DFT results

When Ta(NH)Cl₃* → TaNCl₃* + H* on the N-terminated ε-TaN(10-11) surface is calculated with optB88-vdW//rev-vdW-DF2 (remark: the same calculation in rev-vdW-DF2 missed its lab check), the forward activation barrier from the adsorbed reactant is 0.81 eV.
We ran B2GP-PLYP-D3(BJ)//ωB97X-D3(BJ) on the gas-phase ion-pair formation e⁻ + Li(dmae) → Li⁺ + dmae⁻ + e⁻ (dmae: 2-dimethylaminoethoxo) (remark: not checked against measurements) and found that its reaction threshold energy from thermochemistry at 0 K is 7.97 eV.
We ran r²SCAN+rVV10 on a free-standing (100) film of 6 cation layers cut from antipolar orthorhombic (Pbca) ZrO2 (indexed on a 10.1 × 5.3 × 5.1 Å cell, with 2 HF taken up on each face per 27 Å² cell) (remark: not checked against measurements) and found that its cation layer 1–2 spacing change vs. bulk (layer 1 at surface, avg. of both sides) is 0.0 %, its cation layer 2–3 spacing change vs. bulk (layer 1 at surface, avg. of both sides) is 0.0 % and its cation layer 3–4 spacing change vs. bulk (layer 1 at surface, avg. of both sides) is 0.1 %.
We ran DFT (r2SCAN) on an O atom (bonded to 2 In and 2 Zn; 2.97 Å from the defect) at an O vacancy holding two H (charge 0; as two H on metals; the missing O was bonded to 2 In and 1 Ga; nearest metals Ga at 1.8 Å, In at 2.3 Å, Zn at 2.8 Å, In at 2.9 Å and Zn at 3.5 Å) in a-InGaZnO₄ (cooling rate 270 K/ps) (remark: not checked against measurements; a learned potential made the glass; includes a lasting rearrangement of the glass; with the core hole its sign may differ) and found that its initial-state oxygen 1s core-electron binding energy minus its mean value in the film without defects is 0.04 eV and its initial-state oxygen 1s core-electron binding energy minus that of the same atom without the defect is 0.03 eV.
When an In atom (bonded to 6 O; to 5 O without the defect; 2.90 Å from the defect) at interstitial H (charge -1; as a hydroxyl; nearest metals In at 2.7 Å, In at 2.9 Å, In at 2.9 Å, In at 3.0 Å and In at 3.2 Å) in amorphous In2O3 is calculated with LAK on r²SCAN geometries (remark: such values missed their lab check, which had only other elements; a learned potential made the glass; the structure isn't a minimum in HSE06; it may ionize in a larger cell; metals trap two of the electrons, and in HSE06 such forms are almost never as stable as charge +1; includes a lasting rearrangement of the glass), the ¹¹⁵In nuclear quadrupole coupling constant (C_Q) is -166 MHz.
We ran hybrid DFT (HSE06) on a Zn-for-Ba substitution in tetragonal barium titanate (remark: the perfect host is probably unstable at 0 K; the carriers may be the host's own; a charge may not be stable; the host's gap is unsure) and found that its (3+/2+) triple donor level above the valence band is 0.58 eV, its (3+/2+) triple donor level below the conduction band is 2.79 eV, its (2+/0) transition level above the valence band is 0.59 eV and its (2+/0) transition level below the conduction band is 2.77 eV.
When ScOs₂ (space group P6₃/mmc, no. 194) (r2SCAN-optimized geometry) is calculated with PBEsol + Boltzmann transport with a constant mean free path (remark: the same calculation in r2SCAN missed its lab check; so anisotropic that a polycrystal's value can lie far from the mean), the apparent carrier concentration from the magnitude of the mean Hall coefficient at 295 K is 4.87 ×10²² cm⁻³ and the carrier Hall mobility normalised to a mean free path of 1 nm at 295 K is 1.22 cm²/(V s).
When missing O atom near the interface of amorphous SiO₂ with amorphous InGaZnO₄, atomistic model 2 (0.4 Å into the amorphous SiO2 from interface 1, total charge +1, reaction: H in the O vacancy → the vacancy + H on a nearby anion) is calculated with DFT (r2SCAN) (remark: one path at one site in one model; may include a change elsewhere in the stack; the products have a lower arrangement; only H's modes are counted; not checked against measurements), the ZPE correction to the forward barrier (H) is -0.088 eV, the change in forward barrier height due to zero-point energy, deuterated is -0.062 eV, the change in reverse barrier height due to zero-point energy, H case is -0.176 eV, the ΔZPE‡_rev (D) is -0.125 eV, the ΔZPE of reaction for H is 0.088 eV and the ΔE_ZPE (reaction, D) is 0.063 eV.
We ran r²SCAN+rVV10 on the reaction Al(py)* + 3 F* → AlF3(py)(g) (py = pyridine) at the added Al atom (originally bonded to 5 F) on α-AlF₃ (01-12) surface with one additional AlF₃ unit on it (1.92 nm² surface cell) (remark: not checked against measurements; a state may be metastable) and found that its energy change on desorption of the etch product is 2.92 eV.
We ran transition-state theory on rev-vdW-DF2//r²SCAN+rVV10 on the reaction RuO4 → RuO4* (in which the surface's Si-N bond parts) at a full inhibitor layer of octylphosphonic acid (bound by OctPO3H2 + NH2* → PC8H18O3* + NH3; 4.3 per nm²) on amorphous Si₃N₄, surface groups: 4.3 NH₂/nm² + 4.3 NH/nm² (1.16 nm² supercell, gas pressure 10 Pa) (remark: not checked against measurements; from a constrained structure, not a true saddle; its edge-sharing tetrahedra may be unusually reactive; one patch of a glass that a learned potential made; the slab has a lower form; with estimated vibrations) and found that its common logarithm of the forward reaction rate coefficient (per second, from the adsorbed state) at 250 °C is -39.5.
When Ta in place of one Co atom 0.1 Å below the Co/Si-terminated CoSi(100) surface is calculated with r²SCAN+rVV10 on rescaled rev-vdW-DF2 geometries (remark: the same calculation in rev-vdW-DF2 missed its lab check on pure metals; the slab may have a lower magnetic state; the clean slab may be magnetic), the Ta-on-Co substitutional formation energy E_form with chemical potentials from the elemental solids (Co ferromagnetic) is 1.40 eV.
When the reaction Ru(tmm)(CO)3 → Ru(tmm)(CO)2* + CO (Ru(tmm)(CO)3 = tricarbonyl(trimethylenemethane)ruthenium) on Si(100)-2×1:H, with a single H on every dimer atom (1.18 nm² supercell, gas pressure 10 Pa) is calculated with transition-state theory on HSE06-D3(BJ)//r²SCAN+rVV10 (remark: r2SCAN+rVV10 missed its lab check on sticking probabilities; with estimated vibrations), the activation energy for reaction out of the adsorbed state from the Arrhenius equation at 250 °C is 1.66 eV, the common logarithm of the forward reaction rate coefficient (per second, from the adsorbed state) at 250 °C is -2.2, the log10 of the reverse rate constant in s⁻¹ at 250 °C is 2.0 and the log10 of the reactive uptake coefficient at 250 °C is -15.5.